Crystal  Symmetry  Case  Functional  Remark  Result
Ir2As3N  P21  -  HSE03  -  computed E_g 0.8 eV
UCo₄Sn  F4̄3m  ε_[111] = +1.5%, uniaxial  r²SCAN+SOC  -  D(E) averaged from about 0.2 eV below to about 0.2 eV above E_F 1.094 states/eV per atom
Y₃PSb₂  P3̄m1  +1.5% isotropic strain within the (0001) plane  HSE06  -  cell volume per atom 28 Å^3/atom
HfSiGe₂  Amm2  -  r2SCAN  -  cell volume per atom 22 Å^3/atom
La₄Ti₃O₁₂  R3̄  -2% isotropic strain within the (112̄0) plane  PBEsol  -  CBM effective mass 1.29 mₑ
SrMgNi₂Si₂  P3̄m1  -  TPSS  -  computed E_g 0.0 eV
Bi₃InS₆  Cmc2₁  -  r2SCAN  -  a 11.12 Å; unit-cell parameter b 13.77 Å; lattice constant c 6.686 Å; ρ_calc 6.063 g/cm3; average nearest-neighbor distance ⟨d_NN⟩ 2.600 Å
Ir2CoPt  P4mm  spins parallel  HSE06  -  net spin moment 0.4 μ_B/atom
iodine trichloride (ICl₃)  P1̄  P = 1 GPa  r²SCAN+D3(BJ)  -  CBM effective mass 0.54 mₑ
Rh₂Mg₂Sn  P3̄m1  -  rev-vdW-DF2  -  cell volume per atom 18 Å^3/atom
strontium orthovanadate (Sr₃V₂O₈)  C2/m  -  PBEsol  doubtful: it relaxed to a cell whose proportions differ from the given one's by over 8%  CBM effective mass 2.00 mₑ
Cu₆Ge  R3̄m  P = 2 GPa  SevenNet-0 (machine-learned potential)  -  cell volume per atom 12 Å^3/atom
ordered Mg₀.₈₇₅Cd₀.₁₂₅O  R3̄m  keeping the Mg₇ZnO₈ lattice  r2SCAN  -  average nearest-neighbor distance ⟨d_NN⟩ 2.088 Å; Cd-site bond length averaged over the 6 nearest neighbours 2.291 Å
Sc5Co4Ge  P4/mmm  -  PBEsol  -  Voigt–Reuss–Hill shear modulus 48.84 GPa; Young's modulus (Voigt–Reuss–Hill average) 128.2 GPa; second-order elastic constant C11 177.2 GPa; second-order elastic constant C12 69.29 GPa; second-order elastic constant C13 93.40 GPa; second-order elastic constant C33 161.9 GPa
Ga₂SiO₅  Pnma  -  r2SCAN  -  cell volume per atom 11 Å^3/atom
YGaN₂  P3m1  -  PBEsol  -  computed E_g 1.4 eV
Ti₄Ir₃  R3̄  -  r2SCAN  -  cell volume per atom 15 Å^3/atom
AlBiS  Cmc21  -3% biaxial strain in the (001) plane  HSE06  -  computed E_g 0.0 eV
magnesium metastannate (MgSnO₃)  P4mm  -  PBEsol  -  cell volume per atom 14 Å^3/atom
C₈H₉N₃O₂Se₂  P1̄  -  LDA  doubtful: it includes the strain energy of another functional's geometry  ΔE_f -0.1 eV/atom
Nb₄O₅  P4₂/nmc  +2.4% isotropic strain within the (100) plane  MGGAC  -  D(E) averaged from about 0.4 eV below to about 0.4 eV above E_F 0.315 states/eV per atom
Co₈Ge  I4/mmm  -  PET-OMat-S (machine-learned potential)  without LO-TO splitting  top zone-centre optical mode 259 cm-1
NbCoSe₂  P4̄m2  -  LDA  -  D(E) averaged from about 0.2 eV below to about 0.2 eV above E_F 0.795 states/eV per atom; mean carrier speed at the Fermi energy 1.602 10⁵ m/s; highest spin moment of any atom 0.000 μB; spin polarization around the Fermi energy -0.86 %
Cd₃S₂Se  R3m  -  Stillinger-Weber (force field)  -  Voigt–Reuss–Hill shear modulus 37.72 GPa; Young's modulus (Voigt–Reuss–Hill average) 93.13 GPa; second-order elastic constant C11 110.9 GPa; second-order elastic constant C12 34.42 GPa; second-order elastic constant C13 30.11 GPa; second-order elastic constant C33 115.2 GPa